Relaxed structures from a DFT study of these cases:
- a 2-atom Co cluster on bare CoSi2(111), ending in a Si-Co-Si trilayer
- a single Co adatom on bare CoSi2(111), ending in a Si-Co-Si trilayer
- a 3-atom Co cluster on bare CoSi2(111), ending in a Si-Co-Si trilayer
- a 4-atom Co cluster on bare CoSi2(111), ending in a Si-Co-Si trilayer
- a 5-atom Co cluster on bare CoSi2(111), ending in a Si-Co-Si trilayer
- a 6-atom Co cluster on bare CoSi2(111), ending in a Si-Co-Si trilayer

They can include metastable forms and reference structures, such as a clean host or a free molecule. Learned potentials proposed many of the starting structures, and made any amorphous part.

A slab (Co31Si54, net moment 8.2 μB), relaxed in r2SCAN+rVV10 with the first 27 atoms held:
85
Lattice="11.2586 0 0 -5.6293 9.7502 0 0 0 26.1" pbc="T T F"
Si 0 0 2
Si 3.753 0 2
Si 7.506 0 2
Si -1.876 3.25 2
Si 1.876 3.25 2
Si 5.629 3.25 2
Si -3.753 6.5 2
Si 0 6.5 2
Si 3.753 6.5 2
Co 0 2.167 2.766
Co 3.753 2.167 2.766
Co 7.506 2.167 2.766
Co -1.876 5.417 2.766
Co 1.876 5.417 2.766
Co 5.629 5.417 2.766
Co -3.753 8.667 2.766
Co 0 8.667 2.766
Co 3.753 8.667 2.766
Si 1.876 1.083 3.532
Si 5.629 1.083 3.532
Si 9.382 1.083 3.532
Si 0 4.333 3.532
Si 3.753 4.333 3.532
Si 7.506 4.333 3.532
Si -1.876 7.584 3.532
Si 1.876 7.584 3.532
Si 5.629 7.584 3.532
Si -0.029 2.185 5.023
Si 3.758 2.176 5.033
Si 7.518 2.168 5.028
Si -1.878 5.41 5.027
Si 1.874 5.416 5.038
Si 5.633 5.418 5.033
Si -3.757 8.663 5.032
Si 0.004 8.669 5.032
Si 3.751 8.67 5.037
Co 1.849 1.103 5.813
Co 5.64 1.096 5.846
Co -1.881 7.575 5.841
Co 9.384 1.089 5.867
Co -0.009 4.334 5.863
Co 3.76 4.332 5.865
Co 7.507 4.328 5.854
Co 1.874 7.585 5.856
Co 5.636 7.585 5.867
Si 3.76 0.001 6.578
Si 7.505 0.002 6.656
Si 1.876 3.28 6.653
Si 5.635 3.251 6.678
Si 9.378 3.252 6.686
Si -0.002 6.5 6.656
Si 3.751 6.502 6.661
Si 7.509 6.49 6.662
Si 5.605 9.739 6.663
Si 1.865 1.074 7.999
Si 5.623 1.082 8.141
Si 7.508 4.318 8.143
Si -1.864 7.592 8.124
Si 9.392 1.074 8.164
Si 0.013 4.337 8.154
Si 3.745 4.339 8.16
Si 1.874 7.59 8.152
Si 5.62 7.594 8.161
Co 3.707 0.034 8.861
Co 7.495 0.008 8.946
Co 0.031 0.009 9.003
Co -1.873 3.249 8.998
Co 1.889 3.232 8.973
Co 5.633 3.249 8.991
Co -0.015 6.51 8.952
Co 3.76 6.503 8.956
Co 7.516 6.479 8.962
Si 7.511 2.161 9.614
Si -1.869 5.411 9.598
Si 1.87 5.436 9.569
Si 5.631 5.419 9.598
Si -0.01 8.682 9.646
Si 3.736 8.672 9.588
Si -0.076 2.217 9.73
Si -3.744 8.567 9.652
Si 3.853 2.221 9.783
Co 1.866 1.159 10.275
Co -1.861 9.409 11.139
Co -4.097 9.338 11.851
Co 3.184 1.629 12.058

A slab (Co31Si54, net moment 5.1 μB), relaxed in RPBE with the first 27 atoms held:
85
Lattice="11.2586 0 0 -5.6293 9.7502 0 0 0 26.1" pbc="T T F"
Si 0 0 2
Si 3.753 0 2
Si 7.506 0 2
Si -1.876 3.25 2
Si 1.876 3.25 2
Si 5.629 3.25 2
Si -3.753 6.5 2
Si 0 6.5 2
Si 3.753 6.5 2
Co 0 2.167 2.766
Co 3.753 2.167 2.766
Co 7.506 2.167 2.766
Co -1.876 5.417 2.766
Co 1.876 5.417 2.766
Co 5.629 5.417 2.766
Co -3.753 8.667 2.766
Co 0 8.667 2.766
Co 3.753 8.667 2.766
Si 1.876 1.083 3.532
Si 5.629 1.083 3.532
Si 9.382 1.083 3.532
Si 0 4.333 3.532
Si 3.753 4.333 3.532
Si 7.506 4.333 3.532
Si -1.876 7.584 3.532
Si 1.876 7.584 3.532
Si 5.629 7.584 3.532
Si -0.001 2.166 5.054
Si 3.754 2.166 5.054
Si 7.506 2.167 5.066
Si -1.893 5.426 5.058
Si 1.876 5.418 5.054
Si 5.646 5.426 5.058
Si -3.753 8.648 5.058
Si -0.001 8.667 5.066
Si 3.753 8.666 5.066
Co 1.876 1.064 5.91
Co 5.617 1.09 5.928
Co 9.394 1.09 5.928
Co -0.017 4.343 5.91
Co 3.77 4.343 5.91
Co 7.506 4.337 5.947
Co -1.88 7.582 5.948
Co 1.876 7.57 5.928
Co 5.632 7.582 5.948
Si 1.876 3.25 6.701
Si 7.506 0 6.757
Si 5.644 3.246 6.793
Si 9.368 3.246 6.793
Si -3.753 6.5 6.808
Si -0.004 6.514 6.793
Si 3.757 6.514 6.793
Si -1.866 9.74 6.793
Si 5.619 9.74 6.793
Si 1.876 1.123 8.164
Si 0.034 4.314 8.164
Si 3.719 4.314 8.164
Si 5.62 1.089 8.26
Si 9.391 1.089 8.26
Si 7.506 4.316 8.29
Si -1.861 7.592 8.29
Si 1.876 7.573 8.26
Si 5.614 7.592 8.29
Co 7.506 0 9.082
Co 1.876 3.25 9.068
Co 0.007 0.017 9.172
Co 3.745 0.017 9.172
Co -1.858 3.248 9.172
Co 5.611 3.248 9.172
Co -3.753 6.5 9.163
Co 0.011 6.485 9.172
Co 3.742 6.485 9.172
Si 7.506 2.148 9.753
Si 0.016 8.676 9.753
Si 3.737 8.676 9.753
Si -1.948 5.458 9.939
Si 5.701 5.458 9.939
Si -3.753 8.584 9.939
Si -0.123 2.096 10.145
Si 3.876 2.096 10.145
Si 1.876 5.559 10.145
Co 1.876 1.068 10.461
Co -0.013 4.341 10.461
Co 3.766 4.341 10.461
Co 1.876 3.25 11.441

A slab (Co31Si54, net moment 6.8 μB), relaxed in RPBE with the first 27 atoms held:
85
Lattice="11.2586 0 0 -5.6293 9.7502 0 0 0 26.1" pbc="T T F"
Si 0 0 2
Si 3.753 0 2
Si 7.506 0 2
Si -1.876 3.25 2
Si 1.876 3.25 2
Si 5.629 3.25 2
Si -3.753 6.5 2
Si 0 6.5 2
Si 3.753 6.5 2
Co 0 2.167 2.766
Co 3.753 2.167 2.766
Co 7.506 2.167 2.766
Co -1.876 5.417 2.766
Co 1.876 5.417 2.766
Co 5.629 5.417 2.766
Co -3.753 8.667 2.766
Co 0 8.667 2.766
Co 3.753 8.667 2.766
Si 1.876 1.083 3.532
Si 5.629 1.083 3.532
Si 9.382 1.083 3.532
Si 0 4.333 3.532
Si 3.753 4.333 3.532
Si 7.506 4.333 3.532
Si -1.876 7.584 3.532
Si 1.876 7.584 3.532
Si 5.629 7.584 3.532
Si -0.031 2.184 5.053
Si 3.756 2.176 5.064
Si 7.513 2.176 5.06
Si -1.88 5.405 5.06
Si 1.871 5.418 5.067
Si 5.63 5.417 5.06
Si -3.758 8.66 5.064
Si 0 8.667 5.062
Si 3.749 8.671 5.067
Co 1.846 1.102 5.882
Co 5.638 1.096 5.91
Co 9.382 1.093 5.939
Co -0.008 4.328 5.94
Co 3.758 4.335 5.928
Co 7.5 4.337 5.944
Co -1.882 7.569 5.91
Co 1.87 7.587 5.925
Co 5.631 7.579 5.929
Si -1.873 9.748 6.694
Si 7.504 0.006 6.77
Si 1.88 3.276 6.769
Si 5.628 3.25 6.796
Si 9.374 3.255 6.804
Si -3.753 6.501 6.796
Si -0.007 6.499 6.77
Si 3.748 6.503 6.78
Si 5.609 9.735 6.767
Si 1.871 1.088 8.126
Si 5.615 1.075 8.244
Si -1.877 7.6 8.243
Si 9.397 1.066 8.278
Si 0.024 4.328 8.28
Si 3.741 4.345 8.262
Si 7.491 4.341 8.286
Si 1.871 7.587 8.265
Si 5.615 7.59 8.264
Co 3.698 0.031 9.021
Co 7.49 0.013 9.105
Co 1.917 3.224 9.145
Co -0.02 6.506 9.106
Co 3.757 6.498 9.127
Co -5.588 9.733 9.143
Co 5.6 3.24 9.162
Co 9.377 3.253 9.161
Co -3.758 6.528 9.16
Si 7.496 2.167 9.809
Si -1.881 5.424 9.81
Si 1.86 5.439 9.78
Si 5.63 5.416 9.815
Si -0.013 8.674 9.848
Si 3.727 8.67 9.781
Si -0.082 2.216 9.921
Si 3.873 2.178 10.098
Si -3.71 8.558 10.091
Co 1.835 1.109 10.455
Co -1.7 9.648 11.35
Co 3.045 1.751 12.349
Co -3.75 9.492 12.344

A slab (Co32Si54, net moment 9.5 μB), relaxed in r2SCAN+rVV10 with the first 27 atoms held:
86
Lattice="11.2586 0 0 -5.6293 9.7502 0 0 0 26.1" pbc="T T F"
Si 0 0 2
Si 3.753 0 2
Si 7.506 0 2
Si -1.876 3.25 2
Si 1.876 3.25 2
Si 5.629 3.25 2
Si -3.753 6.5 2
Si 0 6.5 2
Si 3.753 6.5 2
Co 0 2.167 2.766
Co 3.753 2.167 2.766
Co 7.506 2.167 2.766
Co -1.876 5.417 2.766
Co 1.876 5.417 2.766
Co 5.629 5.417 2.766
Co -3.753 8.667 2.766
Co 0 8.667 2.766
Co 3.753 8.667 2.766
Si 1.876 1.083 3.532
Si 5.629 1.083 3.532
Si 9.382 1.083 3.532
Si 0 4.333 3.532
Si 3.753 4.333 3.532
Si 7.506 4.333 3.532
Si -1.876 7.584 3.532
Si 1.876 7.584 3.532
Si 5.629 7.584 3.532
Si 3.75 2.161 5.048
Si 7.505 2.153 5.034
Si -1.877 5.421 5.036
Si 1.873 5.413 5.037
Si 5.624 5.417 5.029
Si -3.744 8.677 5.036
Si -0.011 8.682 5.033
Si 3.742 8.679 5.029
Si -0.01 2.17 5.05
Co 7.495 4.321 5.822
Co 1.86 7.596 5.824
Co 5.622 7.601 5.822
Co 1.868 1.082 5.859
Co 5.632 1.087 5.876
Co 9.37 1.077 5.881
Co -0.005 4.345 5.868
Co 3.754 4.332 5.863
Co -1.873 7.592 5.861
Si 1.87 3.25 6.648
Si -3.753 6.51 6.596
Si 3.744 6.499 6.605
Si -0.006 0.019 6.663
Si 3.745 0.009 6.658
Si 7.495 0.015 6.679
Si -1.869 3.248 6.65
Si 5.607 3.243 6.67
Si -0.018 6.501 6.66
Si 7.512 4.345 8.009
Si 1.872 7.574 8.011
Si 5.625 7.576 8.026
Si 1.856 1.081 8.157
Si 5.643 1.094 8.175
Si 9.374 1.098 8.177
Si -0.02 4.349 8.166
Si 3.749 4.354 8.153
Si -1.888 7.566 8.15
Co 3.743 6.545 8.926
Co 7.468 6.479 8.911
Co 3.748 0.002 8.972
Co 1.868 3.262 8.957
Co 5.635 3.278 9.026
Co 9.355 3.276 8.989
Co 0.014 6.514 9.012
Co 1.884 9.727 9.046
Co 5.615 9.732 9.009
Si -0.01 2.179 9.547
Si 3.734 2.171 9.555
Si 7.501 2.1 9.688
Si 1.874 5.34 9.745
Si -1.815 5.466 9.704
Si -3.694 8.709 9.703
Si -0.091 8.715 9.714
Si 5.491 5.355 9.857
Si 3.761 8.824 9.9
Co 7.522 4.329 10.261
Co 1.828 7.587 10.25
Co 5.66 7.577 10.29
Co -3.72 6.502 11.237
Co 3.726 6.535 11.251

A slab (Co32Si54, net moment 9.4 μB), relaxed in r2SCAN+rVV10 with the first 27 atoms held:
86
Lattice="11.2586 0 0 -5.6293 9.7502 0 0 0 26.1" pbc="T T F"
Si 0 0 2
Si 3.753 0 2
Si 7.506 0 2
Si -1.876 3.25 2
Si 1.876 3.25 2
Si 5.629 3.25 2
Si -3.753 6.5 2
Si 0 6.5 2
Si 3.753 6.5 2
Co 0 2.167 2.766
Co 3.753 2.167 2.766
Co 7.506 2.167 2.766
Co -1.876 5.417 2.766
Co 1.876 5.417 2.766
Co 5.629 5.417 2.766
Co -3.753 8.667 2.766
Co 0 8.667 2.766
Co 3.753 8.667 2.766
Si 1.876 1.083 3.532
Si 5.629 1.083 3.532
Si 9.382 1.083 3.532
Si 0 4.333 3.532
Si 3.753 4.333 3.532
Si 7.506 4.333 3.532
Si -1.876 7.584 3.532
Si 1.876 7.584 3.532
Si 5.629 7.584 3.532
Si -0.005 2.166 5.039
Si 3.756 2.158 5.035
Si 7.508 2.15 5.024
Si -1.872 5.42 5.028
Si 1.876 5.41 5.027
Si 5.627 5.416 5.021
Si -3.739 8.675 5.025
Si -0.008 8.679 5.022
Si 3.745 8.678 5.02
Co 7.5 4.317 5.825
Co 1.865 7.592 5.827
Co 5.628 7.601 5.828
Co 1.876 1.078 5.866
Co 5.637 1.083 5.882
Co 9.375 1.075 5.889
Co 0.002 4.34 5.874
Co 3.758 4.328 5.87
Co -1.867 7.591 5.867
Si -3.744 6.505 6.608
Si 3.751 6.494 6.618
Si 0.004 0.017 6.68
Si 3.753 0.006 6.683
Si 7.502 0.008 6.695
Si -1.861 3.244 6.667
Si 1.879 3.244 6.671
Si 5.613 3.237 6.684
Si -0.011 6.497 6.675
Si 7.518 4.338 8.01
Si 1.877 7.569 8.014
Si 5.635 7.572 8.031
Si 1.863 1.08 8.161
Si 5.648 1.088 8.179
Si 9.38 1.095 8.182
Si -0.013 4.345 8.17
Si 3.752 4.347 8.157
Si -1.878 7.566 8.154
Co 3.749 6.542 8.936
Co 7.48 6.472 8.921
Co 3.755 0.001 8.993
Co 1.875 3.254 8.976
Co 5.644 3.272 9.035
Co 9.36 3.275 9.004
Co 0.027 6.511 9.024
Co 5.624 9.728 9.021
Co 1.892 9.718 9.06
Si -0.003 2.174 9.566
Si 3.747 2.166 9.58
Si 7.508 2.09 9.702
Si -1.8 5.465 9.718
Si -3.68 8.7 9.716
Si -0.087 8.709 9.732
Si 1.885 5.33 9.758
Si 5.505 5.354 9.845
Si 3.774 8.822 9.916
Co 7.533 4.323 10.266
Co 1.838 7.581 10.26
Co 5.673 7.572 10.295
Co -3.726 6.489 11.247
Co 3.74 6.545 11.261

A slab (Co32Si54, net moment 8.9 μB), relaxed in r2SCAN+rVV10 with the first 27 atoms held:
86
Lattice="11.2586 0 0 -5.6293 9.7502 0 0 0 26.1" pbc="T T F"
Si 0 0 2
Si 3.753 0 2
Si 7.506 0 2
Si -1.876 3.25 2
Si 1.876 3.25 2
Si 5.629 3.25 2
Si -3.753 6.5 2
Si 0 6.5 2
Si 3.753 6.5 2
Co 0 2.167 2.766
Co 3.753 2.167 2.766
Co 7.506 2.167 2.766
Co -1.876 5.417 2.766
Co 1.876 5.417 2.766
Co 5.629 5.417 2.766
Co -3.753 8.667 2.766
Co 0 8.667 2.766
Co 3.753 8.667 2.766
Si 1.876 1.083 3.532
Si 5.629 1.083 3.532
Si 9.382 1.083 3.532
Si 0 4.333 3.532
Si 3.753 4.333 3.532
Si 7.506 4.333 3.532
Si -1.876 7.584 3.532
Si 1.876 7.584 3.532
Si 5.629 7.584 3.532
Si 3.754 2.149 5.017
Si -0.001 2.165 5.041
Si 7.508 2.163 5.021
Si -1.864 5.425 5.025
Si 1.862 5.421 5.028
Si 5.63 5.416 5.022
Si -3.741 8.672 5.034
Si -0.006 8.656 5.02
Si 3.752 8.668 5.036
Co 5.631 1.067 5.838
Co 3.741 4.315 5.823
Co 7.517 4.34 5.839
Co 1.888 1.088 5.87
Co 9.369 1.084 5.879
Co -0.002 4.337 5.88
Co -1.87 7.582 5.881
Co 1.864 7.589 5.864
Co 5.644 7.581 5.85
Si 0 0 6.638
Si 5.635 3.247 6.606
Si 3.751 6.505 6.603
Si -1.864 3.245 6.686
Si 1.86 3.246 6.679
Si -3.745 6.516 6.677
Si 0.004 6.498 6.695
Si -1.886 9.739 6.687
Si 1.883 9.739 6.685
Si 5.624 1.105 8.03
Si 3.788 4.305 8.022
Si 7.486 4.336 8.032
Si 5.633 7.581 8.133
Si 1.883 1.087 8.163
Si 9.361 1.077 8.18
Si -0.009 4.322 8.176
Si -1.883 7.592 8.177
Si 1.88 7.599 8.153
Co 5.644 3.242 8.948
Co 3.759 6.465 8.888
Co 5.622 9.743 8.927
Co 3.769 0.02 9.035
Co 7.479 0.007 9.042
Co 1.891 3.264 9.017
Co 9.362 3.252 9.028
Co 0.009 6.498 9.017
Co 7.502 6.489 9.024
Si 0.003 2.153 9.546
Si -3.76 8.678 9.558
Si 3.76 8.653 9.621
Si -1.811 5.462 9.724
Si -0.01 8.574 9.741
Si 1.792 5.436 9.752
Si 3.64 2.124 9.873
Si 7.64 2.085 9.924
Si 5.646 5.534 9.852
Co 5.626 1.054 10.275
Co 7.517 4.332 10.28
Co 3.754 4.37 10.265
Co 3.659 6.633 11.142
Co 5.624 3.248 11.283

A slab (Co32Si54, net moment 10.7 μB), relaxed in r2SCAN+rVV10 with the first 27 atoms held:
86
Lattice="11.2586 0 0 -5.6293 9.7502 0 0 0 26.1" pbc="T T F"
Si 0 0 2
Si 3.753 0 2
Si 7.506 0 2
Si -1.876 3.25 2
Si 1.876 3.25 2
Si 5.629 3.25 2
Si -3.753 6.5 2
Si 0 6.5 2
Si 3.753 6.5 2
Co 0 2.167 2.766
Co 3.753 2.167 2.766
Co 7.506 2.167 2.766
Co -1.876 5.417 2.766
Co 1.876 5.417 2.766
Co 5.629 5.417 2.766
Co -3.753 8.667 2.766
Co 0 8.667 2.766
Co 3.753 8.667 2.766
Si 1.876 1.083 3.532
Si 5.629 1.083 3.532
Si 9.382 1.083 3.532
Si 0 4.333 3.532
Si 3.753 4.333 3.532
Si 7.506 4.333 3.532
Si -1.876 7.584 3.532
Si 1.876 7.584 3.532
Si 5.629 7.584 3.532
Si -0.011 2.171 5.021
Si 3.753 2.173 5.027
Si 7.52 2.171 5.034
Si -1.87 5.41 5.028
Si 1.872 5.413 5.035
Si 5.63 5.419 5.032
Si -3.758 8.663 5.023
Si 0.003 8.665 5.036
Si 3.757 8.668 5.034
Co 1.865 1.093 5.825
Co 5.637 1.094 5.84
Co -1.882 7.575 5.847
Co 1.877 7.582 5.848
Co 9.389 1.088 5.868
Co -0.003 4.322 5.863
Co 3.749 4.33 5.859
Co 7.515 4.336 5.856
Co 5.637 7.585 5.87
Si 7.51 0.001 6.649
Si -0.004 6.496 6.643
Si -1.868 9.744 6.603
Si 9.376 3.249 6.684
Si 1.877 3.265 6.67
Si 5.637 3.262 6.654
Si 3.754 6.501 6.668
Si 7.506 6.495 6.683
Si 5.612 9.738 6.678
Si 1.845 1.066 8.016
Si 5.63 1.087 8.108
Si 3.745 4.345 8.145
Si 7.513 4.347 8.149
Si -1.887 7.595 8.136
Si 1.885 7.588 8.138
Si 9.396 1.057 8.165
Si 0.007 4.315 8.157
Si 5.628 7.601 8.162
Co 3.729 0.018 8.907
Co -0.007 6.499 8.928
Co 0.027 0.009 9.029
Co 1.88 3.218 9.004
Co 9.374 3.229 8.992
Co 5.645 3.28 8.971
Co -3.743 6.508 8.997
Co 3.753 6.498 8.967
Co 1.875 9.748 8.976
Si -1.867 5.406 9.594
Si 1.87 5.418 9.572
Si 5.631 5.444 9.627
Si -0.036 8.625 9.612
Si 3.757 8.651 9.62
Si 7.526 2.182 9.688
Si 3.803 2.257 9.701
Si -0.057 2.202 9.754
Si -3.749 8.578 9.784
Co 1.919 1.078 10.273
Co 6.689 0.343 11.155
Co 4.171 0.374 11.194
Co 5.598 2.355 11.22
Co 5.462 0.939 13.044

A slab (Co32Si54, net moment 6.6 μB), relaxed in RPBE with the first 27 atoms held:
86
Lattice="11.2586 0 0 -5.6293 9.7502 0 0 0 26.1" pbc="T T F"
Si 0 0 2
Si 3.753 0 2
Si 7.506 0 2
Si -1.876 3.25 2
Si 1.876 3.25 2
Si 5.629 3.25 2
Si -3.753 6.5 2
Si 0 6.5 2
Si 3.753 6.5 2
Co 0 2.167 2.766
Co 3.753 2.167 2.766
Co 7.506 2.167 2.766
Co -1.876 5.417 2.766
Co 1.876 5.417 2.766
Co 5.629 5.417 2.766
Co -3.753 8.667 2.766
Co 0 8.667 2.766
Co 3.753 8.667 2.766
Si 1.876 1.083 3.532
Si 5.629 1.083 3.532
Si 9.382 1.083 3.532
Si 0 4.333 3.532
Si 3.753 4.333 3.532
Si 7.506 4.333 3.532
Si -1.876 7.584 3.532
Si 1.876 7.584 3.532
Si 5.629 7.584 3.532
Si 7.507 2.148 5.059
Si -0.002 2.168 5.068
Si 3.752 2.154 5.066
Si -1.872 5.421 5.062
Si 1.876 5.411 5.06
Si 5.625 5.417 5.06
Si -3.735 8.679 5.06
Si -0.006 8.681 5.057
Si 3.738 8.682 5.055
Co 1.873 1.08 5.944
Co 0.001 4.341 5.93
Co 3.754 4.322 5.928
Co 7.501 4.314 5.897
Co -1.862 7.591 5.936
Co 1.864 7.589 5.91
Co 5.626 7.611 5.885
Co 5.634 1.083 5.954
Co 9.38 1.078 5.956
Si -3.75 6.506 6.704
Si 3.758 6.491 6.722
Si 0.002 0.015 6.796
Si 3.755 0.003 6.797
Si 7.505 0.013 6.808
Si -1.86 3.246 6.784
Si 1.875 3.25 6.788
Si 5.609 3.239 6.796
Si -0.009 6.494 6.795
Si 7.512 4.336 8.147
Si 5.63 7.579 8.142
Si 1.894 7.577 8.16
Si 1.857 1.078 8.287
Si 5.644 1.101 8.301
Si 9.391 1.102 8.292
Si -0.016 4.343 8.261
Si 3.748 4.353 8.26
Si -1.894 7.553 8.266
Co 7.453 6.476 9.043
Co 1.865 3.274 9.142
Co 3.788 6.517 9.073
Co 7.53 0.009 9.193
Co -1.876 3.275 9.161
Co 5.617 3.288 9.18
Co -0.002 6.486 9.174
Co -1.873 9.738 9.153
Co 5.612 9.714 9.197
Si 0.006 2.163 9.776
Si 3.732 2.166 9.778
Si 7.506 2.122 9.906
Si -0.061 8.702 9.925
Si 1.916 5.328 10.028
Si -1.828 5.488 9.967
Si -3.66 8.684 9.959
Si 3.747 8.808 10.169
Si 5.438 5.298 10.263
Co 7.514 4.359 10.439
Co 1.871 7.563 10.414
Co 5.664 7.563 10.48
Co -3.621 6.545 11.396
Co 3.694 6.456 11.455

A slab (Co32Si54, net moment 8.9 μB), relaxed in RPBE with the first 27 atoms held:
86
Lattice="11.2586 0 0 -5.6293 9.7502 0 0 0 26.1" pbc="T T F"
Si 0 0 2
Si 3.753 0 2
Si 7.506 0 2
Si -1.876 3.25 2
Si 1.876 3.25 2
Si 5.629 3.25 2
Si -3.753 6.5 2
Si 0 6.5 2
Si 3.753 6.5 2
Co 0 2.167 2.766
Co 3.753 2.167 2.766
Co 7.506 2.167 2.766
Co -1.876 5.417 2.766
Co 1.876 5.417 2.766
Co 5.629 5.417 2.766
Co -3.753 8.667 2.766
Co 0 8.667 2.766
Co 3.753 8.667 2.766
Si 1.876 1.083 3.532
Si 5.629 1.083 3.532
Si 9.382 1.083 3.532
Si 0 4.333 3.532
Si 3.753 4.333 3.532
Si 7.506 4.333 3.532
Si -1.876 7.584 3.532
Si 1.876 7.584 3.532
Si 5.629 7.584 3.532
Si -0.015 2.176 5.054
Si 3.751 2.171 5.061
Si 7.519 2.173 5.063
Si -1.873 5.408 5.06
Si 1.872 5.413 5.066
Si 5.63 5.417 5.065
Si -3.756 8.662 5.059
Si 0.003 8.662 5.069
Si 3.755 8.667 5.065
Co 1.86 1.093 5.906
Co 5.639 1.094 5.901
Co 9.387 1.089 5.936
Co -0.006 4.327 5.941
Co 3.751 4.328 5.928
Co 7.512 4.335 5.932
Co -1.88 7.572 5.915
Co 1.877 7.579 5.921
Co 5.636 7.583 5.934
Si -1.867 9.746 6.716
Si 7.507 -0.001 6.765
Si 9.376 3.247 6.807
Si 1.877 3.27 6.789
Si 5.635 3.257 6.775
Si -3.752 6.498 6.794
Si -0.004 6.5 6.78
Si 3.757 6.497 6.784
Si 5.611 9.737 6.79
Si 1.849 1.078 8.157
Si 5.629 1.079 8.217
Si -1.886 7.603 8.249
Si 9.393 1.057 8.274
Si 0.006 4.328 8.285
Si 3.749 4.336 8.261
Si 7.509 4.343 8.273
Si 1.886 7.587 8.259
Si 5.627 7.599 8.271
Co 3.74 0.023 9.055
Co 7.497 0.004 9.141
Co 5.638 3.251 9.146
Co -0.013 6.52 9.123
Co 3.764 6.489 9.131
Co 1.883 3.241 9.166
Co 9.373 3.223 9.169
Co -3.746 6.515 9.154
Co -5.627 9.747 9.181
Si -1.871 5.408 9.808
Si 1.866 5.438 9.791
Si 5.64 5.428 9.838
Si 3.738 8.643 9.825
Si 7.534 2.175 9.937
Si -0.05 8.646 9.89
Si -0.05 2.198 9.967
Si 3.787 2.258 9.987
Si -3.751 8.572 10.011
Co 1.918 1.046 10.442
Co 6.755 0.334 11.383
Co 4.221 0.389 11.392
Co 5.657 2.479 11.441
Co 5.508 0.99 13.164

A slab (Co33Si54, net moment 10.2 μB), relaxed in r2SCAN+rVV10 with the first 27 atoms held:
87
Lattice="11.2586 0 0 -5.6293 9.7502 0 0 0 26.1" pbc="T T F"
Si 0 0 2
Si 3.753 0 2
Si 7.506 0 2
Si -1.876 3.25 2
Si 1.876 3.25 2
Si 5.629 3.25 2
Si -3.753 6.5 2
Si 0 6.5 2
Si 3.753 6.5 2
Co 0 2.167 2.766
Co 3.753 2.167 2.766
Co 7.506 2.167 2.766
Co -1.876 5.417 2.766
Co 1.876 5.417 2.766
Co 5.629 5.417 2.766
Co -3.753 8.667 2.766
Co 0 8.667 2.766
Co 3.753 8.667 2.766
Si 1.876 1.083 3.532
Si 5.629 1.083 3.532
Si 9.382 1.083 3.532
Si 0 4.333 3.532
Si 3.753 4.333 3.532
Si 7.506 4.333 3.532
Si -1.876 7.584 3.532
Si 1.876 7.584 3.532
Si 5.629 7.584 3.532
Si 0.007 2.178 5.037
Si 3.73 2.177 5.039
Si 7.504 2.173 5.036
Si -1.88 5.421 5.047
Si 1.869 5.407 5.033
Si 5.622 5.423 5.049
Si -3.76 8.669 5.047
Si -0.008 8.665 5.034
Si 3.753 8.668 5.027
Co 5.605 1.096 5.84
Co 9.389 1.094 5.832
Co 1.87 7.572 5.825
Co 1.868 1.087 5.868
Co -0.003 4.339 5.862
Co 3.738 4.337 5.861
Co 7.5 4.328 5.854
Co -1.874 7.593 5.859
Co 5.614 7.595 5.862
Si 7.503 0.002 6.587
Si 5.612 3.277 6.643
Si 7.496 6.507 6.628
Si 0.005 0.003 6.664
Si 3.723 -0.001 6.656
Si -1.878 3.267 6.651
Si 1.866 3.252 6.654
Si -0.019 6.497 6.657
Si 3.755 6.495 6.655
Si 5.676 1.048 8.038
Si 9.356 1.055 8.041
Si 1.877 7.62 8.022
Si 7.498 4.334 8.143
Si 1.863 1.071 8.164
Si -0.014 4.349 8.152
Si 3.747 4.352 8.152
Si -1.876 7.593 8.153
Si 5.605 7.598 8.152
Co 7.497 6.505 8.926
Co 1.877 9.746 8.909
Co 11.226 0.013 9.011
Co -1.875 3.248 8.978
Co 1.861 3.25 8.976
Co 5.614 3.254 8.965
Co -0.001 6.519 8.998
Co 3.728 6.518 8.997
Co -1.871 9.748 8.989
Si -1.892 5.427 9.519
Si 5.621 5.44 9.523
Si -3.779 8.662 9.538
Si 0.063 2.22 9.718
Si 3.64 2.234 9.711
Si 7.498 2.247 9.729
Si 1.863 5.309 9.716
Si -0.062 8.645 9.865
Si 3.841 8.623 9.874
Co 5.504 1.182 10.276
Co 9.399 1.161 10.314
Co 1.857 7.486 10.258
Co 2.005 9.603 11.267
Co 6.981 1.903 11.964
Co -0.134 9.554 12.081
